ωB97X-D3(BJ) run on gaseous ZrF4(CO), name: carbonyltetrafluorozirconium finished: largest angle subtended at Zr by two F atoms = 115 degrees
ωB97X-D3(BJ) run on gaseous ZrF4(AsH3), name: (arsine)tetrafluorozirconium finished: largest angle subtended at Zr by two F atoms = 116 degrees